Al at the Σ13 (431)[-111] symmetric tilt grain boundary in bcc Mo, one solute atom per 1.01 nm² by r2SCAN (remark: not checked against measurements) → free surface segregation energy E_seg (bulk Mo substitutional reference, most stable site on either fracture surface, exothermic negative) -0.97 eV